Formula, Symmetry, Functional, Result
CsNi2PdS4, Cmmm, PBE, formation energy -0.59 eV/atom
tetragonal NaMnSb, "P4/nmm, #129", HSE06, volume 25.6 Å³/atom
rhombohedral GaPoI, "R3m, #160", r2SCAN+rVV10, computed least direct gap 0.89 eV
tetragonal RbMnO₂, "I4̄2d, #122", PBE, magnetic moment 0.00 μB/atom